compound & system & theory & remark & result \\
\hline
the gas-phase ligand exchange Mo(CH2CHCH2)Cp(CO)2 + SiCl4 → MoCpCl(CO)2 + SiCl3CH2CHCH2 & - & PBE0-D3(BJ)//ωB97X-D3(BJ) & not checked against measurements; part of the path wasn't followed, so the barrier may be higher & enthalpic barrier at 298 K from infinitely separated reactants along the singlet reaction path 159.9 kJ/mol \\
NiHCl + SiH₄ → NiH₂ + SiH₃Cl (gas-phase ligand exchange) & - & ωB97M-V//ωB97X-D3(BJ) & not checked against measurements; the saddle lies below the separated products & ΔH‡ (298 K, triplet path, vs. separated reactants) 49.8 kJ/mol \\
gas-phase ligand exchange Cu(iPr-amd) + SiCl4 → CuCl + SiCl3N(C(CH3)(NCH(CH3)2))(CH(CH3)2) & iPr-amd: N,N'-diisopropylacetamidinate & r2SCAN-D4//ωB97X-D3(BJ) & not checked against measurements & enthalpic barrier at 298 K from infinitely separated reactants along the singlet reaction path -10.8 kJ/mol \\
the gas-phase protolysis MoO2(CH3O)Br + CH3OH → MoO2(CH3O)2 + HBr & - & ωB97M-V//ωB97X-D3(BJ) & this method missed its lab check on activation energies & enthalpic barrier at 298 K from infinitely separated reactants along the singlet reaction path 24.4 kJ/mol \\